Relaxed structures from a DFT study of S on N's site next to Zr on Al's site in AlN (P63mc)

They can include metastable forms, forms that only their symmetry keeps from distorting, and reference structures, such as a clean host or a free molecule. Many lattices were held, and may come from another functional. Learned potentials proposed many of the starting structures, and made any amorphous part.

A supercell with the defect (79 Al, 79 N, 1 S and 1 Zr atoms, charge -1, net moment 1 μB), relaxed in HSE06:
160
Lattice="-12.4285 0 0 6.2142 -5.3817 9.9579 -1.5536 13.4542 0" pbc="T T T"
Al -12.43 1.794 0.01
Al -9.315 1.79 0.007
Al -6.223 1.804 0.003
Al -3.106 1.808 0.006
Al -4.665 4.487 0
Al -6.214 7.161 0.012
Al -3.104 7.162 0.011
Al -7.774 9.865 0.015
Al -1.545 9.866 0.016
Al -12.425 12.557 0.006
Al -9.322 12.553 0.006
N -10.895 4.097 1.755
N -0.274 7.348 1.79
N -9.016 7.387 1.759
N -10.873 -0.898 1.902
N -7.76 -0.908 1.903
N -4.649 -0.874 1.891
N -1.578 -0.902 1.891
N -9.287 1.742 1.901
N -0.04 1.726 1.903
N -6.217 1.797 1.901
N -3.112 1.805 1.901
N -7.784 4.489 1.899
N -4.666 4.477 1.902
N -1.549 4.488 1.904
Zr -10.815 6.223 1.88
N -6.177 7.163 1.903
N -3.151 7.17 1.902
N -10.876 9.865 1.906
N -7.731 9.93 1.905
N -4.664 9.864 1.896
N -1.582 9.921 1.906
Al -10.872 0.899 2.477
Al -7.754 0.878 2.487
Al -4.659 0.912 2.48
Al -1.582 0.876 2.482
Al -9.324 3.547 2.5
Al -0.021 3.522 2.492
Al -6.229 3.594 2.481
Al -3.106 3.597 2.484
Al -7.755 6.298 2.503
Al -4.664 6.272 2.489
Al -1.581 6.303 2.496
Al -9.278 9.021 2.495
Al -6.218 8.958 2.472
Al -3.104 8.966 2.475
Al -0.039 9.001 2.498
Al -10.876 11.658 2.484
Al -7.746 11.688 2.484
Al -4.67 11.652 2.477
Al -1.568 11.687 2.48
S 1.559 6.269 4.295
N -9.322 -1.795 4.386
N -6.196 -1.77 4.384
N -3.115 -1.797 4.379
N -0.011 -1.768 4.381
N -7.75 0.875 4.385
N -4.659 0.908 4.378
N -1.579 0.882 4.382
N 1.554 0.885 4.385
N -9.295 3.518 4.408
N -0.029 3.523 4.401
N -6.221 3.589 4.384
N -3.106 3.593 4.386
N -7.707 6.285 4.412
N -4.66 6.273 4.39
N -1.61 6.284 4.406
N -9.287 9.029 4.408
N -6.209 8.967 4.383
N -3.109 8.973 4.388
N -0.034 9.031 4.412
Al -7.764 -0.909 4.965
Al -4.653 -0.879 4.971
Al -1.568 -0.9 4.963
Al 1.553 -0.903 4.975
Al -9.301 1.74 4.979
Al -0.021 1.742 4.972
Al -6.213 1.795 4.968
Al -3.113 1.801 4.969
Al -7.776 4.485 4.981
Al -4.665 4.484 4.964
Al -1.549 4.485 4.978
Al -6.174 7.18 4.989
Al -3.143 7.18 4.985
Al -7.733 9.906 4.974
Al -4.663 9.865 4.963
Al -1.584 9.912 4.981
Al 1.555 9.872 4.989
Al 1.555 4.23 5.071
Al -9.11 7.298 5.071
Al -0.206 7.3 5.068
N -1.551 -0.904 6.847
N -6.204 -3.591 6.867
N -3.107 -3.6 6.857
N -0.009 -3.578 6.884
N 3.107 -3.586 6.891
N -7.774 -0.907 6.853
N -4.658 -0.895 6.864
N 1.551 -0.903 6.876
N -6.216 1.796 6.86
N -3.106 1.799 6.862
N 0.005 1.783 6.864
N 3.106 1.781 6.873
N 1.552 4.441 6.931
N -7.776 4.488 6.878
N -4.663 4.494 6.853
N -1.543 4.489 6.873
N -9.292 7.197 6.931
N -6.206 7.178 6.89
N -3.113 7.176 6.886
N -0.03 7.199 6.931
Al -6.22 -1.795 7.44
Al -3.097 -1.803 7.432
Al -7.766 0.884 7.448
Al -1.55 0.885 7.436
Al -6.211 3.594 7.445
Al -3.11 3.601 7.438
Al 1.553 6.276 7.446
Al -0.008 -1.784 7.476
Al 3.108 -1.787 7.474
Al -4.661 0.902 7.473
Al 1.554 0.891 7.472
Al -0.019 3.564 7.496
Al 3.126 3.565 7.497
Al -7.749 6.271 7.496
Al -4.66 6.274 7.48
Al -1.571 6.271 7.496
Al -6.209 8.973 7.475
Al -3.112 8.971 7.473
Al -0.007 8.997 7.497
Al 3.114 8.995 7.495
N -6.243 -1.822 9.309
N -3.073 -1.833 9.3
N -4.666 0.902 9.344
N -1.512 0.882 9.303
N 4.635 0.881 9.322
N -6.216 3.623 9.321
N -3.101 3.627 9.31
N -4.66 -4.485 9.373
N -1.549 -4.493 9.368
N 1.552 -4.469 9.384
N 4.653 -4.481 9.38
N -0.008 -1.787 9.372
N 3.107 -1.786 9.371
N 1.556 0.895 9.364
N -0.008 3.579 9.385
N 3.116 3.581 9.386
N -7.765 6.282 9.382
N -4.659 6.277 9.376
N -1.553 6.281 9.38
N 1.551 6.275 9.353
Al -4.646 -0.984 9.876
Al -6.272 1.826 9.912
Al -3.029 1.822 9.882
Al 0.002 7.181 9.949
Al -1.587 -0.881 9.955
Al 4.681 -0.889 9.954
Al -4.658 4.465 9.955
Al 1.553 4.478 9.955
Al 3.101 7.174 9.95

A supercell with the defect (79 Al, 79 N, 1 S and 1 Zr atoms, charge -1, net moment 3 μB), relaxed in HSE06:
160
Lattice="-12.4285 0 0 6.2142 -5.3817 9.9579 -1.5536 13.4542 0" pbc="T T T"
Al -6.175 1.795 0.006
Al -10.873 4.492 0.009
Al -1.589 4.538 0.004
Al -6.207 7.19 0.003
Al -7.762 9.861 0.003
Al -4.669 9.87 0.003
Al -9.324 12.556 0.004
Al -9.094 1.93 0.102
Al -0.226 1.932 0.088
Al -12.428 12.285 0.09
N -7.777 -0.891 1.898
N -4.662 -0.885 1.883
N -1.544 -0.892 1.896
N -6.21 1.797 1.907
N -3.116 1.797 1.905
N -0.032 1.82 1.948
N -10.873 4.485 1.908
N -7.76 4.478 1.883
N -4.664 4.476 1.884
N -1.563 4.496 1.905
N -9.327 7.163 1.871
N -6.213 7.181 1.901
N -3.106 7.17 1.879
N -0.001 7.171 1.896
N -10.878 9.858 1.887
N -7.765 9.864 1.902
N -4.659 9.869 1.903
N -1.551 9.854 1.891
N -10.872 -0.941 1.951
N -9.288 1.816 1.954
Al -10.876 0.895 2.467
Al -7.748 0.891 2.525
Al -4.662 0.898 2.5
Al -1.573 0.892 2.512
Al -9.315 3.615 2.524
Al -6.213 3.593 2.498
Al -3.112 3.59 2.494
Al -0.006 3.616 2.518
Al -10.874 6.284 2.497
Al -7.778 6.272 2.462
Al -4.652 6.27 2.465
Al -1.557 6.287 2.496
Al -9.33 8.953 2.462
Al -6.209 8.974 2.516
Al -3.101 8.957 2.468
Al 0.002 8.964 2.493
Al -10.855 11.637 2.522
Al -1.571 11.639 2.513
Al -7.766 11.672 2.467
Al -4.662 11.676 2.463
N -6.219 -1.755 4.337
N -3.1 -1.749 4.346
N -7.806 6.238 4.326
N -4.633 6.254 4.334
N -9.368 8.955 4.327
N -3.072 8.953 4.347
N -9.311 -1.801 4.411
N -0.006 -1.802 4.404
N -7.767 0.905 4.406
N -4.663 0.903 4.396
N -1.553 0.901 4.399
N 1.551 0.893 4.374
N -9.331 3.593 4.405
N -6.217 3.593 4.397
N -3.102 3.581 4.388
N -0.001 3.599 4.404
N -1.554 6.279 4.392
N 1.553 6.284 4.385
N -6.189 8.984 4.415
N 0.001 8.965 4.386
Al -6.239 7.076 4.914
Al -7.862 9.896 4.918
Al -4.579 9.916 4.904
Al -7.761 -0.892 5.003
Al -4.667 -0.904 4.973
Al -1.552 -0.89 4.991
Al 1.556 -0.902 4.978
Al -9.33 1.797 4.978
Al -6.214 1.801 4.991
Al -3.107 1.792 4.984
Al 0.004 1.798 4.972
Al -7.776 4.486 5.005
Al -4.655 4.482 4.989
Al -1.559 4.488 4.984
Al 1.552 4.502 4.991
Al -9.296 7.19 4.991
Al -3.12 7.174 4.973
Al 0.003 7.174 4.983
Al -1.545 9.853 4.988
Al 1.554 9.852 5.003
N -6.526 -3.318 6.74
N -6.149 6.76 6.735
N -2.88 -3.452 6.759
N 0.036 -3.598 6.88
N 3.081 -3.609 6.891
N -4.657 -0.884 6.88
N -1.526 -0.864 6.883
N 1.555 -0.9 6.877
N -7.812 -0.809 6.89
N -6.216 1.804 6.885
N -3.091 1.772 6.881
N 0.006 1.798 6.872
N 3.077 1.808 6.875
N -4.609 4.4 6.881
N -7.808 4.456 6.894
N -1.553 4.477 6.884
N 1.529 4.476 6.885
N 3.025 7.128 6.874
N -3.107 7.17 6.882
N -0.024 7.163 6.884
Zr -6.303 8.91 6.899
Al -3.08 -1.768 7.461
Al 0.005 -1.805 7.453
Al 3.119 -1.808 7.454
Al -6.263 -1.702 7.478
Al -7.791 0.948 7.465
Al -4.661 0.906 7.463
Al -1.534 0.903 7.464
Al 1.549 0.89 7.462
Al -3.081 3.549 7.471
Al -6.221 3.608 7.457
Al -0.003 3.582 7.467
Al 3.081 3.591 7.466
Al -4.616 6.189 7.472
Al -7.777 6.317 7.456
Al -1.562 6.273 7.469
Al 1.516 6.26 7.475
Al 3.149 8.945 7.455
Al -3.078 8.981 7.463
Al 0.007 8.956 7.467
S -4.655 -4.485 9.332
N -1.497 -4.481 9.377
N 1.551 -4.494 9.369
N 4.603 -4.477 9.387
N 0.006 -1.798 9.362
N 3.104 -1.789 9.369
N -6.251 -1.722 9.389
N -3.073 -1.737 9.374
N -4.662 0.898 9.364
N -1.534 0.915 9.365
N 1.545 0.894 9.366
N 4.647 0.932 9.367
N -6.213 3.581 9.366
N -3.084 3.563 9.371
N 0 3.592 9.367
N 3.078 3.576 9.369
N -7.796 6.217 9.384
N -4.625 6.211 9.379
N -1.559 6.273 9.374
N 1.545 6.276 9.38
Al -1.519 -0.861 9.949
Al 1.552 -0.898 9.946
Al -3.102 1.778 9.946
Al 3.09 1.797 9.95
Al 4.637 4.439 9.947
Al 3.07 -3.585 9.956
Al -6.215 1.793 9.954
Al -4.638 4.43 9.955
Al -0.004 7.174 9.951
Al 3.11 7.177 9.95
